Q: What does rev-vdW-DF2 give for CH3C(C)CCCH3* on Ru(10-11)?
A: The d_min(C–Ru), adsorbate C to surface Ru is 2.10 Å and the max. C-C bond length (adsorbate) is 1.51 Å.